a-InGaZnO4, In atom (bonded to 5 O; 3.49 Å from the defect) at an O vacancy holding two H (charge +2; as one H on metal and a hydroxyl; the missing O was bonded to 3 In; nearest metals In at 2.0 Å, In at 2.1 Å, In at 2.3 Å, Zn at 3.1 Å and In at 3.2 Å) / DFT-r2SCAN (remark: such values missed their lab check, which had only other elements; a learned potential made the glass) / indium-115 quadrupolar coupling C_Q -255 MHz / quadrupolar asymmetry parameter ηQ 0.74